Computed values

* Sr2FeF7 (P21/c): r²SCAN+U specific isochoric heat capacity cv at T = 298 K 0.596 J g⁻¹ K⁻¹
* B6O (R-3m), holes: r²SCAN with spin–orbit coupling Seebeck coefficient α for a doping density of 1e+18/cm³ at 600 K 634 μV/K, Seebeck coefficient α for a doping density of 1e+19/cm³ at 600 K 437 μV/K, Seebeck coefficient α for a doping density of 1e+20/cm³ at 600 K 247 μV/K, Seebeck coefficient α for a doping density of 1e+21/cm³ at 600 K 113 μV/K
* CaTi(BO3)2 (R-3), at 600 K: r²SCAN lattice contribution to the thermal conductivity along a within one grain of size 100 nm 4.6 W/(m·K), grain-interior phonon thermal conductivity parallel to b at 100 nm grain size 4.6 W/(m·K), lattice contribution to the thermal conductivity along c within one grain of size 100 nm 2.5 W/(m·K)
* Fe1 In1 La3 S7 (P6_3): r²SCAN and HSE06 (remark: signs depend on the cell's orientation) d14 -2.1 pC/N, d15 1.6 pC/N, d31 9.6 pC/N, d33 -29.0 pC/N
* AgCuCdSiS4 (I-4): r²SCAN largest component of the Pockels tensor 1.85 pm/V, largest EO figure of merit n³r 30.3 pm/V, maximum electro-optic figure of merit n³r/ε (ε along the field) 3.24 pm/V
* Al1 Mg1 S4 Y1 (Imma), calculated at 600 K: r²SCAN phonon thermal conductivity (κph) 3.2 W/(m·K), monoisotopic lattice thermal conductivity 3.2 W/(m·K), phonon thermal conductivity for a grain size of 100 nm 2.2 W/(m·K), phonon thermal diffusivity Dph 1.7 mm²/s, ρc_v 1.87 MJ/(m³ K), mode-heat-capacity-weighted average anharmonic linewidth as a percentage of frequency 4.2
* NbP2O7 (P21), at 300 K: r²SCAN lattice thermal conductivity along the a axis 2.7 W/(m·K), b-axis lattice thermal conductivity 2.1 W/(m·K), c-axis phonon thermal conductivity kph 2.6 W/(m·K)
* indium triphosphide (R-3m): r²SCAN with spin–orbit coupling (remark: The undoped crystal's own electrons and holes change the coefficient by 10 μV/K or more up to 10²¹ per cm³ at 300 K, up to 10²¹ at 600 K and up to 10²¹ at 900 K, and the second set's often at heavier doping and lower temperature too. Those values hang on the overlap, and on giving electrons and holes the same relaxation time. r2SCAN can close a real gap. HSE06 gives these bands no gap) Seebeck coefficient S of the undoped material at 300 K 13 μV/K, Seebeck coefficient S of the undoped material at 600 K 23 μV/K, Seebeck coefficient S of the undoped material at 900 K 27 μV/K
* Au1 Cr1 S2 (R-3m), calculated at 600 K: r²SCAN 50% quantile of the κL-weighted phonon frequency distribution 78 cm^-1, 90% quantile of the κL-weighted phonon frequency distribution 195 cm^-1
* ordered Ba0.75Sr0.25F2 (I4/mmm), calculated at 300 K: r²SCAN lattice contribution to the thermal conductivity along a within one grain of size 100 nm 3.1 W/(m·K), grain-interior phonon thermal conductivity parallel to b at 100 nm grain size 3.1 W/(m·K), lattice contribution to the thermal conductivity along c within one grain of size 100 nm 3.0 W/(m·K)
* P2 Pd4 Sr1 (P4_2/mnm): r²SCAN ħω_p,a 3.0 eV, ħω_p,c 4.6 eV
* Bi2 Ca1 O6 Pd1 (R3), holes: r²SCAN with spin–orbit coupling (remark: The undoped crystal's own electrons and holes change the coefficient by 10 μV/K or more up to 10¹⁸ per cm³ at 900 K, and the second set's often at heavier doping and lower temperature too. Those values hang on the gap, and on giving electrons and holes the same relaxation time. r2SCAN usually makes a gap too narrow. HSE06 gives these bands a gap of 2.23 eV) peak relaxation-time-normalized power factor at 300 K 7.1 ×10¹⁰ W/(m K² s), peak relaxation-time-normalized power factor at 600 K 15 ×10¹⁰ W/(m K² s), peak relaxation-time-normalized power factor at 900 K 19 ×10¹⁰ W/(m K² s)